DFT results

ωB97M(2)//PBE0-D3(BJ) run on gas-phase reaction AlH3(CO) → AlH3 + CO (remark: this method missed its lab check) finished: bond dissociation enthalpy at 298 K = 41.2 kJ mol⁻¹
CCSD(T)//ωB97X-D3(BJ) run on process MoF2(g) + e⁻ → MoF(g) + F⁺(g) + 2e⁻ (remark: not checked against measurements) finished: minimum energy thermochemically required for the reaction at 0 K = 22.58 eV
DD-PBE0 on HSE06 geometries run on c-In2O3, F_O-N_O pair, charge +1, spin 1/2, about C1 symmetry, nucleus: In with 1 N at 2.11 Å, 4 O at 2.16 to 2.19 Å and 1 F at 2.28 Å, 2.11 Å from the atom with the most spin (remark: the isotropic part lacks core polarization) finished: A_iso(¹¹⁵In) = -225 MHz, ¹¹⁵In dipolar hyperfine coupling T (A∥ = A_iso + 2T) = -3.40 MHz
r2SCAN ΔSCF on r2SCAN+rVV10 geometries run on α-cristobalite SiO2(101) with 4.9 single silanols per nm², surface Si atom (bonded to 4 O; 1.4 Å below the surface's top heavy atom; one of 4 alike) (remark: its lab check passed, but had no case like this) finished: Si 2p3/2 core-electron binding energy (CEBE) relative to vacuum after calibration to a single measured line = 108.74 eV, Si 2p3/2 BE shift from the substrate signal = 0.10 eV, Si 2p3/2 initial-state shift vs. the substrate line = -0.04 eV, core-hole screening contribution to the Si 2p3/2 BE shift relative to the substrate signal = 0.14 eV